Formula & Symmetry & Case & Functional & Remark & Result \\
\hline
PdAuSn₈ & C222, no. 21 & -0.75% biaxial strain in the (001) plane & DFT-r2SCAN & - & DOS within ~0.2 eV of E_F 0.359 states/eV per atom; mean in-plane normal stress in the tension-positive convention -0.903 GPa \\
SrCaTi2O6 & Cmcm & -1% biaxial strain in the (001) plane & PBE0 & - & theoretical bandgap 4.23 eV \\
AuBiTe₂O₈ & P2, no. 3 & at 12 GPa & DFT-PBEsol & - & theoretical density 8.688 g/cc; average nearest-neighbor distance 1.978 Å; minimum first-shell distance around Au 2.230 Å; longest Au–X distance (X = first-shell neighbor) 2.230 Å; dilatation ΔV/V -16.68 % \\
LuLaTe6 & - & sheet, +1.5% biaxial strain in its plane & PET-MAD-S 1.6 (machine-learned potential) & - & energy difference ΔE with respect to the unstrained lattice 5.644 meV/atom; average in-plane stress (tensile positive) 2.410 N/m \\
In₃P₂As & Imm2, no. 44 & - & r²SCAN+D3(BJ)-ATM & - & isotropic shear modulus μ (Hill approximation) 32.57 GPa; aggregate Young's modulus Y (VRH) 84.03 GPa; Voigt-Reuss-Hill Poisson ratio ν_VRH 0.290; hardness (Vickers, empirical estimate) 4.918 GPa; longitudinal wave velocity of the polycrystalline aggregate 4.667 km/s \\
Sr₂Sn₂As₃Cl₃ & Cm, no. 8 & -2.25% biaxial strain in the (100) plane & rev-vdW-DF2 & doubtful & lattice parameter a 15.83 Å; length of lattice vector b 4.180 Å; c-axis lattice parameter 8.795 Å; average nearest-neighbor distance 2.822 Å; minimum first-shell distance around Sr 2.840 Å; longest Sr–X distance (X = first-shell neighbor) 3.292 Å \\
TiIrO4 & Cmmm & - & TPSS & - & DOS within ~0.2 eV of E_F 0.366 states/eV per atom \\
Al4P3Sb & R3m & +2% uniaxial strain along [0001], other dimensions held & DFT-PBE & - & energy difference ΔE with respect to the unstrained lattice 3.998 meV/atom; uniaxial stress σ (positive in tension) 2.810 GPa \\